Calculations on Ba2Cu4Zn3Ga in P-4m2 with SevenNet-0 (machine-learned potential) yield a formation energy of -0.17 eV atom⁻¹.

Calculations on Ti3Pd3Si2Ge in P-6 with rSCAN (remark: doubtful: it includes the strain energy of another functional's geometry) yield a formation energy of -0.81 eV atom⁻¹.

With GGA-PBEsol, we obtain for TaWRh4Ni2 in C2 a formation energy of -0.38 eV atom⁻¹.

Calculations on ZrIrCuIn in F-43m with vdW-DF-C09 yield a formation energy of -0.43 eV atom⁻¹.